r²SCAN predicts that BaPt3Ag2 (P6/mmm) (remark: without LO-TO splitting) has a highest zone-center phonon of 206 cm⁻¹.